Calculated properties

Q: What does r2SCAN+D3(BJ) give for Cu_Se (site 1 of 3) in monoclinic HfSe3 (P21/m) (1 in 24) (remark: doubtful)?
A: The ΔE_sub is 0.65 eV.

Task: estimate the SevenNet-l3i5 (machine-learned potential) result for Mn_Ta in trigonal TaSi2 (P3212) (1 in 9).
Answer: ΔE_sub 1.34 eV

Task: estimate the PET-OMat-S+D3(BJ) (machine-learned potential) result for Ge_Sb in tetradymite-type Sb2SeTe2 (R-3m) (1 in 14).
Answer: ΔE_sub 0.00 eV

Task: estimate the HSE06 hybrid DFT result for Cl_F in tetragonal BaMgBiF (P4/nmm) (1 in 8) (remark: doubtful: it includes the strain energy of another functional's geometry).
Answer: ΔE_sub 2.44 eV

Q: What does r2SCAN meta-GGA give for S substituting for Sb (8-fold site) in RbSb (P21/c) (1 in 16)?
A: The ΔE_sub is -0.51 eV.

Q: What does rVV10 give for Al substituting for Si (site 1 of 2) in orthorhombic SiAs2 (Pbam) (1 in 16)?
A: The ΔE_sub is 0.00 eV.

Task: estimate the HSE06 hybrid DFT result for Au_Pt (site 2 of 3) in orthorhombic TaRh6Pt5 (Cmmm) (1 in 15) (remark: doubtful: it includes the strain energy of another functional's geometry).
Answer: ΔE_sub 1.10 eV

Task: estimate the r2SCAN meta-GGA result for Bi_W in α-W (1 in 32) (remark: doubtful).
Answer: ΔE_sub 3.70 eV